HNMe2 adsorbed on amorphous SiO2 with 4.1 Si-CH3 per nm², coverage 0.69 per nm², intact by ωB97M-V//r2SCAN+rVV10 (remark: not checked against measurements; one small patch, and a learned potential made the glass) → adsorbate binding energy Eb (more negative = stronger binding) -0.55 eV